First-principles data

crystal  symmetry  system  theory  remark  result
LiSr2Ge2  No. 127  (201) face  r2SCAN meta-GGA  on (201), N next to Li and Sr, H to Ge and Sr  r2SCAN NH3* dissociation barrier 0.51 eV; r2SCAN transition-state energy for NH3 dissociation -0.197 eV
Ti4GeSb2  No. 140  (110) face  r2SCAN meta-GGA  on (110), next to Ti  r2SCAN NH3* dissociation barrier 0.58 eV; r²SCAN co-adsorption energy of adjacent NH3 fragments -1.59 eV; r2SCAN transition-state energy for NH3 dissociation -0.37 eV
Ti6CN2  No. 136  (110) face  r2SCAN meta-GGA  on (110), next to Ti  r2SCAN NH3* dissociation barrier 0.26 eV; r²SCAN co-adsorption energy of adjacent NH3 fragments -3.68 eV; r2SCAN transition-state energy for NH3 dissociation -0.976 eV
Sc3InS  No. 62  (101) face  r2SCAN meta-GGA  on (101), next to Sc  r2SCAN NH3* dissociation barrier 0.66 eV; r²SCAN co-adsorption energy of adjacent NH3 fragments -3.10 eV; r2SCAN transition-state energy for NH3 dissociation -0.473 eV
Sc4ZrN5  Immm  (010) surface  r2SCAN meta-GGA  on (010), N next to Sc, H to N and Sc  r2SCAN NH3* dissociation barrier 0.60 eV; r2SCAN transition-state energy for NH3 dissociation -0.07 eV
VCoP  No. 62  (210) face  r2SCAN meta-GGA  on (210), N next to V, H to Co and V  r2SCAN NH3* dissociation barrier 1.11 eV; r²SCAN co-adsorption energy of adjacent NH3 fragments -1.36 eV; r2SCAN transition-state energy for NH3 dissociation -0.051 eV
V2FeB2  No. 127  (201) face  r2SCAN meta-GGA  on (201), next to V  r2SCAN NH3* dissociation barrier 0.84 eV; r2SCAN transition-state energy for NH3 dissociation -0.33 eV
HfMoSi  No. 62  (101) face  r2SCAN meta-GGA  on (101), N next to Hf and Mo, H to Mo  r2SCAN NH3* dissociation barrier 0.68 eV; r2SCAN transition-state energy for NH3 dissociation -0.694 eV
Ba4AlSi3  No. 25  (010) face  r2SCAN meta-GGA  on the BaSi side of (010), N next to Ba, H to Ba and Si  r2SCAN NH3* dissociation barrier 0.69 eV; r2SCAN transition-state energy for NH3 dissociation -0.126 eV
Nd4GeS3  I4/mmm  (100) surface  r2SCAN meta-GGA  on (100), N next to Nd, H to Ge and Nd  r2SCAN NH3* dissociation barrier 1.17 eV; r²SCAN barrier height E_b for dissociative chemisorption of gaseous NH3 0.37 eV; r²SCAN co-adsorption energy of adjacent NH3 fragments -0.14 eV; r2SCAN transition-state energy for NH3 dissociation 0.374 eV
Zr3O  No. 182  (0001) face  r2SCAN meta-GGA  on the Zr side of (0001), next to Zr  r2SCAN NH3* dissociation barrier 0.39 eV; r2SCAN transition-state energy for NH3 dissociation -0.66 eV; r²SCAN co-adsorption energy of adjacent NH3 fragments -2.78 eV
Ca6Zn2O  No. 14  (10-4) face  r2SCAN meta-GGA  on (10−4), N next to Ca, H to Ca and O  r2SCAN NH3* dissociation barrier 0.86 eV; r2SCAN transition-state energy for NH3 dissociation -0.051 eV
C40 titanium disilicide  No. 180  (10-11) face  r2SCAN meta-GGA  on (10−11), next to Si  r2SCAN NH3* dissociation barrier 1.21 eV; r²SCAN barrier height E_b for dissociative chemisorption of gaseous NH3 0.29 eV; r2SCAN transition-state energy for NH3 dissociation 0.295 eV
Ba3ZnIn  No. 63  (010) face  r2SCAN meta-GGA  on (010), N next to Ba, H to Ba and In  r2SCAN NH3* dissociation barrier 0.87 eV; r²SCAN barrier height E_b for dissociative chemisorption of gaseous NH3 0.36 eV; r²SCAN co-adsorption energy of adjacent NH3 fragments -1.10 eV; r2SCAN transition-state energy for NH3 dissociation 0.363 eV
Ho5ZnIn4  No. 123  (110) face  r2SCAN meta-GGA  on (110), N next to Ho, H to Ho and Zn  r2SCAN NH3* dissociation barrier 1.04 eV; r²SCAN co-adsorption energy of adjacent NH3 fragments -2.04 eV; r2SCAN transition-state energy for NH3 dissociation -0.093 eV
DyGa  No. 63  (010) face  r2SCAN meta-GGA  on (010), N next to Dy, H to Dy and Ga  r2SCAN NH3* dissociation barrier 0.82 eV; r²SCAN co-adsorption energy of adjacent NH3 fragments -1.38 eV; r2SCAN transition-state energy for NH3 dissociation -0.129 eV